DFT results

| compound | symmetry | case | functional | result |
|---|---|---|---|---|
| Bi2O2Se | I4/mmm | cleavage on the (101) plane, anti-ThCr2Si2-type structure, cut between atomic planes 1.10 Å apart, with Bi outermost on both sides | r²SCAN | rigid separation energy (at a rigid opening of 0.15 Å) 0.043 J/m²; rigid separation energy (at a rigid opening of 0.3 Å) 0.148 J/m²; rigid separation energy (at a rigid opening of 0.45 Å) 0.287 J/m²; rigid separation energy (at a rigid opening of 0.6 Å) 0.439 J/m²; rigid separation energy (at a rigid opening of 0.8 Å) 0.642 J/m²; rigid separation energy (at a rigid opening of 1.05 Å) 0.873 J/m² |
| TiN | Fm$\bar{3}$m | (100) cleavage with C replacing N atoms at the fracture plane, 1 C per 4 primitive 2D cells (2.79 nm⁻²), neutral cell, cleavage plane between layers 2.12 Å apart, both faces expose Ti and N | r²SCAN | rigid separation energy (at a rigid opening of 0.25 Å) 0.487 J/m²; rigid separation energy (at a rigid opening of 0.38 Å) 0.900 J/m²; rigid separation energy (at a rigid opening of 0.45 Å) 1.128 J/m²; rigid separation energy (at a rigid opening of 0.65 Å) 1.740 J/m²; rigid separation energy (at a rigid opening of 0.9 Å) 2.357 J/m²; rigid separation energy (at a rigid opening of 1.4 Å) 3.067 J/m² |